Relaxed structures from a DFT study of Cu on Zn's site at the perfect screw dislocation in ZnSe (F-43m)

They can include metastable forms and reference structures, such as a clean host or a free molecule. Learned potentials proposed many of the starting structures, and made any amorphous part.

The defect in the dipole's cell (CuSe288Zn287, net moment 1 μB), relaxed in r2SCAN:
576
Lattice="21.2817 -19.6264 2.0022 20.5827 19.6264 -2.0039 0 0 16.0278" pbc="T T T"
Zn 30.059 10.231 -0.952
Se 13.789 9.344 -0.822
Zn 13.805 6.888 -0.699
Se 27.723 9.469 -0.738
Zn 16.106 10.159 -0.657
Se 16.104 12.609 -0.664
Se 20.758 9.393 -0.565
Zn 23.065 10.237 -0.588
Zn 25.375 13.525 -0.622
Se 18.458 6.092 -0.525
Se 25.412 6.186 -0.538
Zn 20.761 6.94 -0.488
Se 23.064 12.691 -0.543
Zn 18.41 13.445 -0.545
Zn 25.419 3.744 -0.359
Se 18.394 15.895 -0.409
Zn 20.688 16.746 -0.364
Se 23.138 2.876 -0.274
Zn 18.483 3.64 -0.339
Se 20.607 19.194 -0.096
Se 20.959 -0.432 0.062
Se 27.851 -0.371 0.148
Zn 16.347 0.345 0.058
Zn 23.234 0.436 0.058
Se 14.085 -0.513 0.159
Zn 21.037 -2.881 0.327
Se 5.66 2.922 0.311
Se 25.715 -3.64 0.423
Zn 14.108 -2.933 0.54
Zn 28.045 -2.848 0.531
Zn 35.861 3.544 0.461
Zn 7.93 3.801 0.586
Se 33.571 2.65 0.68
Se 7.963 6.228 0.714
Se 30.404 -6.926 0.796
Zn 11.805 -6.172 0.912
Se 11.801 -3.734 0.937
Zn 31.245 6.933 0.913
Se 10.296 9.399 0.949
Zn 32.737 -6.141 1.033
Se 32.736 -3.698 0.989
Se 31.228 9.389 1.015
Zn 10.311 6.944 1.055
Zn 12.624 10.186 1.149
Se 9.468 -6.939 1.165
Se 12.678 2.726 1.315
Se 14.968 6.052 1.338
Se 28.894 6.23 1.259
Zn 26.552 10.277 1.286
Zn 14.928 13.444 1.317
Zn 7.104 -2.854 1.432
Zn 35.039 -2.882 1.389
Zn 28.861 3.804 1.397
Se 17.275 9.348 1.361
Se 24.24 9.441 1.409
Zn 19.583 10.189 1.434
Se 26.555 12.729 1.358
Se 4.775 -3.643 1.541
Zn 14.981 3.584 1.524
Se 21.938 6.14 1.526
Zn 17.278 6.892 1.457
Zn 24.239 6.99 1.466
Se 19.581 12.643 1.458
Zn 21.886 13.486 1.473
Se 21.865 15.94 1.619
Se 35.038 -0.452 1.732
Se 19.672 2.831 1.697
Se 26.593 2.92 1.659
Zn 21.961 3.691 1.708
Se 6.891 -0.377 1.821
Zn 2.298 0.436 1.912
Zn 37.302 0.355 1.919
Zn 19.792 0.39 2.038
Se 17.517 -0.474 2.084
Se 24.406 -0.394 2.091
Zn 12.79 0.287 2.066
Zn 26.665 0.498 2.1
Se 20.017 -16.797 2.275
Zn 22.306 -15.935 2.263
Se 22.218 -3.687 2.35
Zn 8.995 0.634 2.25
Zn 4.484 3.744 2.328
Se 22.286 -13.486 2.445
Zn 17.569 -2.919 2.364
Zn 24.521 -2.846 2.393
Se 37.123 2.786 2.398
Zn 17.612 -12.751 2.514
Zn 24.586 -12.635 2.505
Zn 19.927 -9.442 2.534
Se 19.93 -6.987 2.51
Zn 22.235 -6.141 2.495
Se 15.277 -3.765 2.535
Se 15.304 -13.603 2.636
Se 17.62 -10.292 2.606
Se 24.59 -10.184 2.561
Se 26.907 -6.896 2.61
Zn 15.285 -6.208 2.637
Se 29.246 -3.627 2.592
Se 9.141 3.008 2.614
Zn 26.901 -9.348 2.684
Se 31.731 -0.443 2.699
Zn 32.457 3.622 2.74
Zn 12.976 -9.458 2.813
Zn 29.236 -6.09 2.763
Se 12.969 -7.01 2.885
Se 32.407 6.083 2.871
Zn 10.652 -2.853 2.969
Zn 31.591 -2.84 2.978
Se 33.897 -6.99 3.069
Se 11.477 6.09 3.106
Zn 30.059 10.232 3.055
Zn 8.303 -6.095 3.207
Se 10.781 -0.453 3.224
Zn 11.524 3.63 3.221
Se 13.788 9.347 3.181
Zn 13.805 6.891 3.306
Zn 27.716 7.026 3.283
Se 27.723 9.469 3.27
Zn 16.103 10.167 3.344
Se 16.098 12.62 3.332
Se 36.199 -3.734 3.41
Se 8.307 -3.631 3.377
Se 30.075 3.008 3.37
Se 20.758 9.393 3.442
Zn 23.065 10.237 3.42
Zn 25.375 13.525 3.386
Se 18.459 6.092 3.482
Se 25.413 6.186 3.469
Zn 20.762 6.94 3.519
Se 23.063 12.691 3.464
Zn 18.406 13.448 3.46
Zn 38.499 -2.915 3.603
Zn 3.585 -2.847 3.579
Se 16.19 2.78 3.582
Zn 25.418 3.743 3.65
Se 18.389 15.899 3.595
Zn 20.684 16.747 3.642
Zn 29.947 0.629 3.703
Se 23.137 2.875 3.733
Zn 18.483 3.64 3.668
Se 38.456 -0.472 3.898
Se 3.462 -0.395 3.884
Zn 33.749 0.311 3.852
Zn 40.727 0.394 3.938
Zn 5.718 0.499 3.876
Se 20.605 19.195 3.915
Se 20.959 -0.432 4.067
Zn 16.347 0.345 4.065
Zn 23.236 0.435 4.062
Se 23.485 -16.75 4.245
Se 14.085 -0.512 4.166
Se 27.839 -0.376 4.153
Zn 18.831 -15.982 4.311
Zn 21.038 -2.881 4.332
Se 5.66 2.921 4.319
Se 18.742 -3.731 4.377
Se 25.711 -3.642 4.43
Se 18.807 -13.532 4.496
Se 25.761 -13.439 4.509
Zn 21.109 -12.684 4.459
Se 21.107 -10.232 4.534
Se 23.414 -6.934 4.511
Zn 18.758 -6.181 4.511
Zn 14.108 -2.932 4.547
Zn 28.04 -2.852 4.536
Zn 35.909 3.584 4.454
Zn 16.455 -9.473 4.624
Zn 23.414 -9.388 4.557
Se 16.454 -7.022 4.629
Zn 25.726 -6.1 4.59
Zn 7.93 3.799 4.594
Zn 14.151 -12.747 4.669
Zn 28.065 -12.601 4.7
Se 28.072 -10.158 4.708
Se 33.608 2.73 4.661
Se 7.963 6.226 4.722
Se 14.14 -10.291 4.788
Se 30.4 -6.935 4.805
Zn 30.407 -9.39 4.92
Zn 11.805 -6.172 4.918
Se 11.802 -3.734 4.944
Zn 31.242 6.935 4.921
Zn 32.734 -6.163 5.048
Se 32.733 -3.725 5.013
Se 10.294 9.394 4.957
Se 31.228 9.391 5.023
Zn 10.31 6.939 5.063
Se 9.469 -6.939 5.171
Zn 12.624 10.175 5.158
Se 12.677 2.726 5.321
Se 14.967 6.052 5.343
Se 28.895 6.224 5.265
Zn 26.553 10.276 5.294
Zn 14.932 13.426 5.33
Zn 7.103 -2.855 5.439
Zn 35.038 -2.922 5.416
Zn 28.865 3.796 5.396
Se 17.272 9.35 5.363
Se 24.241 9.441 5.416
Zn 19.581 10.191 5.44
Se 26.556 12.728 5.365
Se 4.774 -3.643 5.549
Zn 14.98 3.585 5.53
Se 21.939 6.14 5.533
Zn 17.276 6.894 5.462
Zn 24.239 6.99 5.474
Se 19.578 12.645 5.463
Zn 21.884 13.487 5.479
Se 21.861 15.941 5.626
Se 19.672 2.831 5.704
Se 26.594 2.919 5.666
Zn 21.962 3.691 5.716
Se 35.015 -0.503 5.786
Se 6.887 -0.378 5.831
Zn 37.277 0.349 5.919
Zn 2.297 0.436 5.921
Zn 19.793 0.39 6.045
Se 17.518 -0.473 6.091
Se 24.401 -0.395 6.098
Zn 12.789 0.287 6.072
Zn 26.659 0.497 6.106
Se 20.021 -16.793 6.281
Zn 22.31 -15.933 6.27
Zn 8.992 0.633 6.261
Zn 4.484 3.744 6.335
Se 22.216 -3.686 6.357
Zn 17.569 -2.919 6.37
Zn 24.519 -2.847 6.4
Se 37.122 2.781 6.402
Se 22.287 -13.485 6.451
Zn 17.625 -12.735 6.521
Zn 24.587 -12.635 6.512
Zn 19.931 -9.436 6.542
Se 19.931 -6.983 6.517
Zn 22.236 -6.139 6.502
Se 15.277 -3.764 6.542
Se 15.317 -13.576 6.641
Se 17.625 -10.28 6.614
Se 24.589 -10.185 6.568
Se 26.905 -6.897 6.617
Zn 15.285 -6.207 6.643
Se 29.24 -3.63 6.599
Se 9.139 3.007 6.623
Zn 26.901 -9.35 6.691
Se 31.714 -0.447 6.726
Zn 12.976 -9.457 6.82
Zn 29.234 -6.093 6.77
Zn 32.456 3.627 6.764
Se 12.969 -7.008 6.892
Se 32.41 6.086 6.878
Zn 10.652 -2.853 6.976
Zn 31.584 -2.847 6.988
Se 33.898 -7.003 7.082
Se 11.476 6.087 7.114
Zn 30.059 10.232 7.063
Zn 8.303 -6.096 7.213
Se 10.781 -0.454 7.231
Zn 11.523 3.628 7.229
Se 13.788 9.341 7.191
Zn 13.804 6.886 7.314
Zn 27.718 7.022 7.289
Se 27.724 9.466 7.277
Se 16.101 12.608 7.343
Se 36.205 -3.757 7.43
Se 8.308 -3.632 7.383
Se 30.075 3.005 7.376
Se 20.757 9.393 7.447
Zn 16.105 10.157 7.353
Zn 23.064 10.237 7.426
Zn 25.375 13.524 7.391
Se 18.457 6.093 7.487
Se 25.413 6.186 7.476
Zn 20.761 6.94 7.525
Se 23.063 12.691 7.469
Zn 18.406 13.447 7.469
Zn 38.498 -2.917 7.612
Zn 3.581 -2.847 7.586
Se 16.189 2.78 7.588
Se 18.387 15.898 7.605
Zn 29.935 0.629 7.727
Se 23.139 2.875 7.741
Zn 18.482 3.64 7.674
Zn 25.42 3.743 7.657
Zn 20.682 16.747 7.651
Se 38.442 -0.473 7.902
Se 3.456 -0.395 7.896
Zn 33.719 0.29 7.902
Zn 40.717 0.391 7.946
Zn 5.713 0.498 7.885
Se 20.588 19.194 7.928
Se 20.959 -0.432 8.075
Zn 16.347 0.345 8.071
Zn 23.235 0.435 8.07
Se 14.085 -0.512 8.172
Se 27.828 -0.378 8.161
Se 23.485 -16.75 8.253
Zn 18.832 -15.986 8.317
Zn 21.037 -2.88 8.34
Se 5.657 2.92 8.328
Se 18.742 -3.73 8.385
Se 25.707 -3.644 8.437
Se 18.808 -13.534 8.502
Se 25.761 -13.44 8.517
Zn 21.11 -12.685 8.466
Se 21.107 -10.233 8.541
Se 23.413 -6.935 8.519
Zn 18.759 -6.18 8.519
Zn 28.035 -2.854 8.544
Zn 35.911 3.58 8.458
Zn 16.456 -9.47 8.632
Zn 23.414 -9.389 8.564
Se 16.454 -7.019 8.637
Zn 25.724 -6.101 8.597
Zn 14.108 -2.932 8.554
Zn 7.928 3.798 8.602
Zn 14.155 -12.742 8.677
Zn 28.064 -12.602 8.707
Se 28.071 -10.159 8.715
Se 33.61 2.722 8.671
Se 7.961 6.225 8.73
Se 14.14 -10.288 8.796
Se 30.398 -6.938 8.812
Zn 30.406 -9.392 8.927
Zn 11.805 -6.172 8.926
Zn 31.243 6.934 8.93
Se 11.802 -3.734 8.951
Se 32.732 -3.733 9.019
Se 10.293 9.393 8.965
Se 31.228 9.39 9.031
Zn 32.734 -6.171 9.056
Zn 10.309 6.938 9.07
Se 9.469 -6.939 9.179
Zn 12.623 10.172 9.167
Se 12.677 2.725 9.329
Se 28.897 6.221 9.273
Zn 26.552 10.276 9.3
Zn 14.933 13.413 9.338
Zn 7.104 -2.856 9.445
Zn 35.036 -2.932 9.427
Zn 28.869 3.793 9.407
Se 14.967 6.05 9.352
Se 17.274 9.346 9.373
Se 24.24 9.441 9.422
Zn 19.581 10.188 9.447
Se 26.555 12.728 9.371
Zn 14.98 3.583 9.538
Se 21.938 6.14 9.539
Zn 17.277 6.89 9.47
Zn 24.238 6.99 9.48
Se 19.58 12.642 9.469
Zn 21.886 13.486 9.485
Se 4.774 -3.644 9.554
Se 21.865 15.939 9.63
Se 19.671 2.831 9.71
Se 26.596 2.921 9.674
Zn 21.961 3.691 9.722
Se 35.011 -0.515 9.821
Se 6.89 -0.379 9.836
Zn 37.271 0.344 9.929
Zn 2.284 0.434 9.932
Se 17.518 -0.473 10.098
Se 24.401 -0.395 10.108
Zn 12.79 0.286 10.08
Zn 19.792 0.39 10.052
Zn 26.658 0.5 10.115
Se 20.019 -16.795 10.289
Zn 22.308 -15.935 10.277
Zn 8.994 0.633 10.265
Zn 4.48 3.743 10.344
Se 22.216 -3.686 10.365
Zn 17.569 -2.919 10.378
Zn 24.519 -2.847 10.409
Se 37.12 2.777 10.408
Se 22.286 -13.486 10.459
Zn 17.626 -12.737 10.527
Zn 24.586 -12.636 10.519
Zn 19.932 -9.437 10.549
Se 19.931 -6.983 10.524
Zn 22.236 -6.14 10.51
Se 15.277 -3.764 10.549
Se 15.318 -13.579 10.647
Se 17.625 -10.282 10.621
Se 24.589 -10.185 10.575
Se 26.904 -6.898 10.624
Se 29.237 -3.63 10.606
Se 9.14 3.007 10.629
Zn 26.9 -9.35 10.698
Zn 15.285 -6.207 10.651
Se 31.705 -0.449 10.716
Zn 12.976 -9.457 10.828
Zn 29.232 -6.092 10.776
Zn 32.457 3.622 10.78
Se 12.969 -7.009 10.9
Se 32.411 6.081 10.886
Zn 10.652 -2.854 10.983
Zn 31.583 -2.848 10.99
Se 33.897 -7.007 11.091
Se 11.476 6.088 11.121
Zn 30.06 10.229 11.072
Zn 8.303 -6.096 11.221
Se 10.781 -0.454 11.238
Zn 11.524 3.628 11.236
Se 13.789 9.341 11.199
Zn 13.805 6.886 11.322
Zn 27.716 7.025 11.294
Se 27.723 9.468 11.283
Se 36.208 -3.771 11.436
Se 8.307 -3.633 11.39
Se 30.077 2.999 11.388
Zn 16.106 10.155 11.362
Zn 23.064 10.237 11.433
Se 16.104 12.605 11.354
Zn 25.375 13.524 11.398
Se 18.458 6.092 11.495
Se 25.413 6.186 11.483
Zn 20.761 6.94 11.532
Se 20.757 9.393 11.455
Se 23.063 12.691 11.477
Zn 18.409 13.443 11.474
Zn 38.496 -2.92 11.623
Zn 3.584 -2.848 11.591
Se 16.189 2.78 11.596
Se 18.394 15.893 11.608
Se 23.137 2.875 11.747
Zn 18.482 3.639 11.682
Zn 25.418 3.743 11.664
Zn 20.688 16.744 11.655
Zn 29.951 0.622 11.767
Se 38.41 -0.477 11.929
Se 3.461 -0.396 11.896
Zn 33.692 0.273 11.931
Zn 5.717 0.499 11.888
Se 20.604 19.192 11.922
Zn 40.693 0.387 11.962
Se 20.959 -0.432 12.083
Zn 16.347 0.345 12.079
Zn 23.235 0.435 12.08
Se 14.085 -0.513 12.18
Se 27.832 -0.374 12.17
Se 23.479 -16.751 12.262
Zn 18.829 -15.988 12.325
Zn 21.037 -2.88 12.348
Se 5.659 2.921 12.333
Se 18.742 -3.73 12.392
Se 25.71 -3.642 12.445
Se 18.807 -13.536 12.51
Se 25.759 -13.441 12.525
Zn 21.109 -12.687 12.473
Se 21.107 -10.234 12.548
Se 23.415 -6.935 12.526
Zn 18.759 -6.181 12.526
Zn 35.908 3.572 12.466
Zn 16.456 -9.472 12.64
Zn 23.414 -9.388 12.572
Se 16.454 -7.021 12.644
Zn 25.726 -6.1 12.604
Zn 14.108 -2.933 12.561
Zn 28.037 -2.848 12.553
Zn 7.929 3.799 12.608
Zn 14.156 -12.746 12.685
Zn 28.062 -12.602 12.715
Se 28.07 -10.159 12.723
Se 33.61 2.708 12.682
Se 7.962 6.227 12.736
Se 14.141 -10.291 12.803
Se 30.395 -6.937 12.818
Zn 30.404 -9.392 12.934
Zn 11.805 -6.172 12.934
Zn 31.246 6.927 12.94
Se 11.801 -3.735 12.959
Se 32.726 -3.735 13.023
Se 10.294 9.396 12.971
Se 31.229 9.384 13.039
Zn 32.729 -6.173 13.064
Zn 10.31 6.94 13.077
Se 9.469 -6.941 13.186
Zn 12.624 10.176 13.174
Se 12.678 2.725 13.336
Se 28.894 6.229 13.278
Zn 26.552 10.276 13.307
Zn 14.937 13.416 13.348
Zn 35.038 -2.965 13.432
Zn 28.863 3.803 13.406
Se 14.968 6.051 13.359
Se 17.274 9.347 13.382
Se 24.24 9.441 13.429
Se 26.555 12.729 13.378
Zn 7.104 -2.855 13.452
Zn 14.98 3.584 13.545
Se 21.938 6.14 13.546
Zn 17.278 6.891 13.478
Zn 24.239 6.99 13.487
Zn 19.582 10.188 13.455
Se 19.581 12.642 13.477
Zn 21.886 13.486 13.493
Se 4.775 -3.643 13.561
Se 21.866 15.94 13.639
Se 19.672 2.831 13.718
Se 26.594 2.919 13.679
Zn 21.961 3.691 13.729
Se 6.89 -0.378 13.842
Se 34.966 -0.557 13.863
Zn 2.296 0.436 13.931
Zn 37.237 0.337 13.972
Se 17.517 -0.474 14.105
Se 24.403 -0.394 14.116
Zn 12.79 0.287 14.087
Zn 19.792 0.39 14.059
Zn 26.662 0.497 14.126
Se 20.009 -16.799 14.301
Zn 22.3 -15.938 14.287
Zn 8.995 0.634 14.271
Zn 4.483 3.745 14.349
Se 22.217 -3.686 14.372
Zn 17.569 -2.92 14.385
Zn 24.52 -2.846 14.415
Se 37.099 2.768 14.428
Se 22.283 -13.488 14.467
Zn 17.624 -12.741 14.535
Zn 24.584 -12.635 14.527
Se 19.931 -6.985 14.531
Zn 22.236 -6.14 14.517
Se 17.624 -10.285 14.628
Se 24.591 -10.183 14.582
Zn 19.931 -9.439 14.556
Se 26.911 -6.89 14.631
Se 15.277 -3.765 14.556
Se 29.254 -3.61 14.611
Se 9.141 3.008 14.635
Se 15.316 -13.586 14.655
Zn 26.902 -9.344 14.706
Zn 15.285 -6.208 14.658
Se 31.724 -0.386 14.661
Zn 12.976 -9.46 14.836
Zn 29.241 -6.078 14.784
Zn 32.46 3.598 14.8
Se 12.969 -7.011 14.907
Se 32.413 6.066 14.895
Zn 10.652 -2.853 14.99
Zn 31.598 -2.793 14.981
Se 33.899 -7.002 15.097
Se 11.477 6.089 15.128
Zn 8.303 -6.095 15.227
Se 10.781 -0.454 15.245
Zn 11.524 3.629 15.243
Zn 27.716 7.025 15.303
Se 36.214 -3.769 15.448
Se 8.307 -3.632 15.397
Se 30.065 3.026 15.393
Zn 38.505 -2.924 15.625
Zn 3.585 -2.847 15.598
Se 16.19 2.78 15.603
Zn 29.95 0.651 15.718
Se 38.457 -0.48 15.917
Se 3.462 -0.395 15.902
Cu 33.704 0.222 15.884
Zn 5.718 0.5 15.895
Zn 40.727 0.39 15.955
Se 23.483 -16.75 16.267
Zn 18.813 -15.998 16.337
Se 18.742 -3.731 16.399
Se 18.8 -13.544 16.518
Se 25.761 -13.438 16.531
Zn 21.103 -12.69 16.481
Se 23.415 -6.935 16.532
Zn 18.758 -6.182 16.533
Se 21.105 -10.237 16.555
Zn 16.455 -9.474 16.646
Zn 23.412 -9.389 16.578
Zn 25.727 -6.098 16.611
Zn 14.153 -12.752 16.693
Zn 28.065 -12.598 16.721
Se 28.074 -10.154 16.729
Se 16.454 -7.023 16.651
Se 14.14 -10.296 16.811
Zn 30.409 -9.383 16.94
